Relaxed structures from a DFT study of W on Si's site near the interface of SiO2 on Si3N4

They can include metastable forms and reference structures, such as a clean host or a free molecule. Learned potentials proposed many of the starting structures, and made any amorphous part.

A periodic cell (H22N162O150Si193W, charge -2), relaxed in HSE06:
528
Lattice="11.3 11.3 0 -11.3 11.3 0 0.0291 0.0511 25.4063" pbc="T T T"
O -2.874 8.888 0.016
O -5.013 10.129 0.137
O 6.29 10.148 0.13
Si 6.823 8.615 0.238
Si -4.408 8.624 0.263
Si -8.084 9.721 0.306
O -0.778 10.632 0.305
O 10.47 10.559 0.325
O -2.342 5.989 0.364
Si 1.092 7.877 0.359
Si 3.179 9.742 0.363
O -2.289 17.188 0.363
N 1.791 17.784 0.357
N -0.593 19.163 0.438
Si -1.665 2.207 0.635
N -0.6 7.922 0.581
Si -1.67 13.615 0.677
O -0.159 2.79 0.755
O 4.985 5.928 0.832
N -7.107 8.362 0.817
N 4.151 8.366 0.844
O 5.013 17.223 0.796
Si 1.194 1.848 0.924
O -0.218 14.312 0.922
N 1.673 20.569 0.877
N 1.67 9.353 1.032
Si 3.502 3.754 1.07
N -7.516 11.129 1.085
N 3.785 11.184 1.083
Si 1.152 13.389 1.077
Si -5.201 16.101 1.086
Si 6.15 16.104 1.093
N -2.939 3.101 1.303
Si 1.35 5.774 1.256
Si -5.786 10.911 1.281
Si 5.508 10.936 1.269
N -3.011 14.444 1.276
Si 3.497 15.168 1.345
Si -1.302 17.916 1.413
Si -1.34 6.658 1.464
O -8.722 13.767 1.465
N -5.031 12.344 1.6
N 6.282 12.36 1.613
O 2.558 13.893 1.702
N -6.229 14.813 1.707
N 5.102 14.833 1.735
N -4.675 7.957 1.844
N 6.601 7.986 1.837
N -2.037 12.239 1.79
N 9.265 12.155 1.824
Si 10.613 11.113 1.881
Si -0.688 11.202 1.855
N 2.641 4.918 2.014
N -0.186 5.498 1.994
Si -3.534 12.936 2.042
N -0.092 16.835 2.018
Si 1.529 17.457 1.98
Si 7.796 12.909 2.075
N 0.689 0.845 2.199
N 0.66 12.264 2.227
N -4.171 5.281 2.442
Si -6.263 8.423 2.377
Si 5.007 8.452 2.382
N 2.734 16.304 2.355
N -4.207 16.596 2.428
Si 1.302 20.507 2.574
Si 1.249 9.332 2.725
Si -5.795 13.473 2.694
Si 5.543 13.478 2.725
Si -3.223 3.899 2.805
N -6.088 10.061 2.802
N 5.208 10.098 2.792
Si -3.276 15.219 2.795
N -0.382 9.954 2.921
Si -7.54 11.021 2.874
Si 3.77 11.082 2.882
Si -3.936 18.234 2.94
N -2.172 18.412 2.891
H -1.027 20.334 2.933
N -0.325 21.061 2.857
Si -3.909 6.922 2.98
N -2.175 7.117 2.953
H -1.049 9.205 3.05
N 1.477 18.862 3.087
N 1.274 7.819 3.324
N -4.232 13.862 3.39
N 7.102 13.858 3.408
Si -0.3 4.641 3.464
H 3.406 7.235 3.514
N -8.914 10.19 3.507
Si -0.323 15.945 3.466
H 3.616 18.21 3.48
N 0.912 3.444 3.625
Si 2.405 4.328 3.617
N 2.4 10.338 3.554
N -6.997 12.565 3.599
N 4.326 12.616 3.644
N -6.899 7.503 3.697
N 4.354 7.549 3.691
N -1.815 15.175 3.729
Si 0.721 1.725 3.765
N -1.792 3.853 3.764
Si 0.708 13.034 3.848
N 0.88 14.765 3.753
Si 2.385 15.569 3.858
H -1.549 1.919 4.088
H -1.588 13.161 4.079
N -0.817 1.316 4.43
N -0.829 12.65 4.495
Si -1.67 18.029 4.525
N 2.417 5.709 4.579
Si -1.629 6.703 4.559
N -4.483 7.386 4.599
N 6.778 7.374 4.562
N -0.148 5.94 4.686
Si 1.303 6.96 4.696
N 2.403 16.991 4.748
N -0.155 17.328 4.652
Si 1.332 18.242 4.73
N 3.437 3.567 4.815
N -9.346 12.468 4.867
N 1.952 12.512 4.959
Si -7.793 13.212 5.03
N 3.442 14.859 5.004
N -2.877 5.55 5.139
Si 5.189 7.22 5.139
Si -9.415 10.748 5.077
Si 1.908 10.777 5.138
Si 3.532 13.195 5.112
N -2.88 16.864 5.109
Si -6.064 7.226 5.166
H -3.887 13.769 5.184
H 7.427 13.756 5.202
Si -2.279 15.331 5.444
Si -2.266 4.022 5.464
N 0.338 10.453 5.697
N 0.319 21.733 5.655
Si 3.263 4.995 5.826
Si -1.008 11.629 5.787
Si 10.281 11.636 5.756
N -2.079 19.095 5.824
Si -3.516 6.85 5.931
N -2.034 7.771 5.869
N -3.245 14.02 5.946
Si -3.557 18.155 5.896
N 4.822 5.675 5.995
N 8.067 14.003 5.966
Si 3.307 16.312 5.967
N 4.862 16.99 6.033
N 1.877 7.645 6.246
N -8.243 10.164 6.224
N 1.852 19.018 6.221
N 3.051 10.145 6.286
N -2.37 10.688 6.269
N 8.915 10.701 6.262
H -0.445 4.977 6.356
H -5.766 10.72 6.37
H 5.547 10.669 6.435
H -0.473 16.327 6.358
N -6.243 8.303 6.554
N 5.04 8.278 6.557
N -7.15 12.883 6.634
N -1.138 15.619 6.646
N -1.13 4.297 6.67
N 4.185 12.839 6.691
Si 3.328 8.508 6.814
Si -7.951 8.551 6.796
Si -2.003 9.089 6.891
Si -7.037 11.176 6.925
Si -2.031 20.396 6.87
Si 4.275 11.131 6.982
N -0.582 0.857 7.31
N 2.275 5.129 7.299
N -0.588 12.16 7.345
N -4.306 6.57 7.406
Si 0.347 10.652 7.397
N 2.284 16.483 7.38
Si -5.55 16.581 7.399
Si 5.793 16.584 7.434
N -4.329 17.858 7.376
Si 0.338 21.943 7.358
Si -3.842 13.805 7.532
Si 7.469 13.795 7.551
N -5.249 14.855 7.623
Si 1.856 6.752 7.735
N -3.612 9.178 7.73
N 7.673 9.173 7.718
Si -3.32 10.907 7.729
Si 7.97 10.902 7.735
N 6.064 14.854 7.654
Si 1.836 18.107 7.741
Si 6.305 8.14 7.831
Si -4.977 8.152 7.839
N -4.509 12.179 7.893
N 6.792 12.178 7.924
N -0.556 20.586 7.93
N -0.543 9.289 7.956
N -9.679 11.506 8.12
Si -6.633 13.859 8.054
Si 4.679 13.852 8.086
N 1.624 11.526 8.158
Si -1.054 15.109 8.233
N 0.584 3.153 8.281
Si -1.047 3.794 8.253
N 0.581 14.472 8.27
N 3.171 19.005 8.325
Si 0.528 1.492 8.399
N 3.173 7.663 8.354
Si 0.527 12.809 8.417
N -2.375 2.715 8.514
N -2.384 14.034 8.497
Si 1.966 4.06 8.59
Si 1.957 15.372 8.627
N -7.091 10.866 8.656
N 4.214 10.856 8.713
N 4.901 5.53 8.847
N 0.593 6.933 8.93
N -8.038 14.378 8.867
N 3.263 14.39 8.88
N 4.902 16.846 8.851
N 0.586 18.26 8.936
N -2.433 11.179 9.176
N 8.871 11.152 9.178
Si -5.641 11.68 9.205
Si 5.662 11.679 9.241
Si 0.255 8.587 9.282
Si 0.229 19.913 9.28
Si -6.996 7.024 9.433
Si 4.311 7.003 9.448
Si -8.71 10.974 9.402
Si 2.592 10.975 9.434
N 5.627 8.141 9.462
N -5.678 8.155 9.454
N -1.069 4.851 9.605
Si 9.414 12.746 9.565
Si -1.893 12.771 9.562
N -1.079 16.171 9.583
H -5.995 16.27 9.586
H 5.275 16.29 9.61
N -6.203 13.167 9.683
N 5.094 13.169 9.713
N 1.688 20.852 9.841
N 1.699 9.547 9.858
N -0.209 1.247 9.958
N -0.215 12.583 9.976
N 1.738 4.842 10.13
H -1.933 16.16 10.118
H -1.896 4.794 10.178
Si 0.266 5.735 10.193
N 1.708 16.14 10.16
Si 0.249 17.05 10.194
N -4.841 10.665 10.284
N 6.466 10.652 10.3
Si -7.735 13.591 10.393
Si 3.56 13.599 10.412
N -8.888 12.286 10.646
Si -3.255 11.201 10.662
Si 8.055 11.178 10.671
N 2.407 12.297 10.676
Si -5.405 9.141 10.826
Si 5.877 9.134 10.835
N -0.381 8.666 10.876
N -0.394 19.985 10.881
N 3.891 6.476 11.047
H -2.483 7.02 11.031
N -2.86 12.896 10.964
N 8.455 12.87 10.966
N 3.875 17.79 11.026
H -2.492 18.337 11.024
Si 2.939 5.012 11.337
Si 2.93 16.327 11.339
Si 0.66 0.85 11.355
Si 0.65 12.159 11.369
Si 1.184 20.507 11.44
Si 1.18 9.204 11.452
N -7.646 14.753 11.706
N 3.664 14.781 11.705
N -0.112 6.241 11.836
Si -1.306 7.522 11.751
N -0.123 17.561 11.834
Si -1.323 18.84 11.758
O 7.063 8.741 11.914
O -4.205 8.754 11.888
N -6.783 9.146 11.91
N 4.488 9.156 11.915
N -2.569 10.776 12.207
N 8.709 10.76 12.232
Si -7.514 7.628 12.31
Si 3.775 7.625 12.319
N -10.327 10.666 12.257
N 0.945 10.668 12.267
N 2.049 8.01 12.393
N 2.057 19.319 12.38
Si -2.212 12.489 12.472
Si 9.09 12.474 12.48
N -0.493 1.577 12.583
N -0.508 12.899 12.595
O 2.237 5.404 12.766
O 2.241 16.724 12.77
Si 1.167 6.611 12.936
O 5.613 16.028 12.935
Si 1.167 17.927 12.921
Si -3.811 9.934 12.979
Si 7.446 9.934 12.995
N -5.167 11.051 13.022
N 6.093 11.053 13.024
O -5.747 16.007 12.982
Si 4.521 14.835 13.245
N -1.667 8.155 13.299
Si -6.627 10.212 13.302
Si 4.622 10.227 13.31
Si -6.828 14.796 13.274
N -1.706 19.448 13.313
H -1.09 8.962 13.506
O -7.972 11.086 13.468
O 3.27 11.099 13.507
H -1.135 20.257 13.53
O -3.262 12.962 13.645
O 8.012 12.977 13.615
O -5.92 13.515 13.618
O 5.379 13.525 13.58
N -6.629 7.041 13.752
N 4.656 7.05 13.766
Si -9.528 10.73 13.753
Si 1.707 10.735 13.787
Si -5.271 5.953 13.909
O -3.829 6.75 13.87
Si -4.781 12.442 13.946
Si 6.504 12.448 13.929
Si -5.321 17.235 13.944
O -3.864 18.019 13.921
Si 0.117 13.181 14.137
Si 0.095 1.807 14.151
O 1.158 14.406 14.222
O 0.962 3.14 14.4
O 0.861 6.886 14.518
Si -2.855 7.923 14.506
O 0.862 18.201 14.5
Si -2.904 19.224 14.517
O 3.487 3.669 14.593
N -3.678 9.433 14.625
N 7.569 9.433 14.643
O -10.202 11.914 14.559
O 0.955 11.879 14.606
O 3.591 15.042 14.602
O 1.508 9.423 14.676
O 1.549 20.736 14.666
N -6.395 9.534 14.893
N 4.862 9.546 14.899
O -1.145 1.674 15.154
Si -6.749 7.911 15.242
O -1.057 13.42 15.2
O -5.062 5.154 15.313
Si 4.532 7.921 15.255
O 6.413 11.839 15.445
Si 2.243 14.609 15.422
O -5.156 16.443 15.36
Si 1.558 19.335 15.449
Si 2.163 3.307 15.503
Si 1.542 8.025 15.476
O -4.86 11.816 15.456
Si -4.949 10.177 15.612
Si 6.296 10.203 15.623
O 3.065 7.638 15.835
O 3.077 18.945 15.827
O -2.151 7.728 15.939
O -2.185 19.058 15.953
O 2.419 13.199 16.25
O -5.633 7.384 16.32
O 5.642 7.395 16.346
O -8.916 13.19 16.309
O 1.561 15.701 16.459
O 1.582 4.403 16.579
Si -1.111 1.909 16.745
Si -4.919 5.961 16.705
Si -4.971 17.26 16.74
Si -1.048 13.289 16.803
O -0.776 17.101 16.813
O 0.873 8.271 16.913
O 0.83 19.538 16.866
O -0.851 3.444 17.021
O -0.677 5.9 16.969
O -5.015 9.931 17.221
O 6.164 9.995 17.235
O -2.535 12.886 17.207
Si -1.992 18.079 17.221
O -3.429 6.089 17.322
Si -1.959 6.811 17.263
O 0.095 12.264 17.277
O 8.738 12.789 17.251
O -3.457 17.372 17.301
O 0.082 1.06 17.416
Si -9.619 12.209 17.438
Si 1.702 12.214 17.378
Si 0.235 15.983 17.393
Si 0.177 4.607 17.459
O -9.393 10.576 17.484
O 1.997 10.606 17.477
O -0.682 14.675 17.5
O 5.509 16.426 17.734
O -5.779 16.442 17.831
Si 1.301 9.271 18.135
Si 1.186 20.546 18.101
O -6.556 14.042 18.28
O 4.688 14.112 18.385
Si -5.376 10.727 18.593
Si 5.821 10.773 18.625
O -6.844 11.394 18.644
Si -3.289 13.088 18.611
Si 7.965 13.078 18.623
O 7.281 14.546 18.62
O -1.692 7.585 18.664
O -4.411 11.982 18.733
O 2.269 12.901 18.734
O -4.002 14.543 18.695
Si 5.816 15.22 18.746
O -1.648 18.776 18.652
O -0.251 20.965 18.726
O -0.12 9.683 18.804
O 4.371 11.479 18.751
O 6.813 12.003 18.773
O -8.949 12.787 18.783
Si -5.501 15.172 18.776
O 0.591 16.397 18.896
O 0.34 4.596 19.019
Si -7.366 12.874 19.068
Si 3.833 12.959 19.137
O 2.273 8.508 19.203
O 2.069 19.7 19.193
Si -1.282 8.86 19.581
Si -1.351 20.106 19.554
O 8.518 9.501 19.794
O -2.676 9.646 19.807
O -2.202 12.766 19.753
O 9.001 12.802 19.811
O -5.206 9.81 19.922
O 5.997 9.809 19.915
O -5.681 15.8 20.242
O 5.74 15.951 20.174
O 3.829 17.876 20.203
O 3.756 6.446 20.346
O 1.141 6.458 20.341
Si 2.426 7.413 20.44
O 1.976 3.67 20.528
Si 0.736 16.267 20.499
Si 2.493 18.774 20.477
Si 0.774 4.833 20.644
O -7.172 13.328 20.601
O 3.929 13.421 20.679
O 1.844 15.113 20.72
Si -3.888 9.837 20.877
Si 7.315 9.77 20.866
O 1.309 17.736 20.92
O -0.709 19.995 21.049
O -0.706 8.714 21.096
Si 4.838 16.935 21.082
Si 4.74 5.468 21.189
O -0.703 4.314 21.296
Si 8.919 12.23 21.323
Si -2.296 12.256 21.291
O -0.648 15.838 21.281
Si -8.182 14.293 21.426
O 7.628 11.233 21.532
O -3.62 11.317 21.534
Si 3.138 14.554 21.513
O 10.199 11.289 21.606
O -1.04 11.321 21.689
O 2.866 19.751 21.72
O 2.664 8.237 21.83
O -5.519 6.56 21.98
O 7.149 8.607 21.975
O -3.996 8.687 22.011
O 3.993 15.858 21.955
O 3.926 4.32 22.078
O 5.723 6.368 22.08
O -2.312 13.686 22.058
Si -0.486 21.205 22.143
Si -0.477 9.89 22.214
O 8.915 13.588 22.192
O 1.349 5.216 22.337
O 1.087 21.525 22.364
Si -1.25 3.428 22.544
O 1.085 10.118 22.527
O -8.76 13.255 22.509
Si -1.254 14.853 22.468
O 2.669 13.779 22.821
Si 6.724 7.329 22.909
Si -4.465 7.383 22.883
O 0.003 14.01 23.006
Si 2.173 20.495 22.969
O -0.027 2.54 23.095
Si 2.119 9.022 23.136
O -3.215 6.423 23.257
O -3.245 17.776 23.289
O -1.214 9.375 23.543
O -1.197 20.709 23.499
Si 1.509 2.558 23.622
Si 1.422 14.269 23.693
O -1.982 15.639 23.681
O 1.471 15.947 23.742
O -1.953 4.273 23.76
W 2.317 4.988 23.828
O 1.266 19.431 23.798
O 3.689 17.859 24.023
O 3.599 6.525 24.105
O 1.315 8.033 24.132
O -8.087 9.807 24.06
O 3.192 9.772 24.114
N -5.153 7.776 24.405
N 6.056 7.762 24.416
Si -2.989 16.658 24.445
Si -2.947 5.342 24.456
Si 2.547 16.827 24.595
H 9.384 13.045 24.707
H -1.759 13.188 24.71
O -9.77 12.724 24.823
O 3.65 4.006 24.903
O 1.519 13.235 24.929
O -4.365 4.743 25.036
O -4.395 16.07 25.025
N 1.146 5.214 25.071
Si -6.57 7.17 25.144
Si -1.307 9.267 25.149
Si -1.378 20.544 25.093
Si 4.628 7.134 25.168
O 3.351 15.557 25.201
O 8.407 8.851 25.354
Si 1.061 19.296 25.39
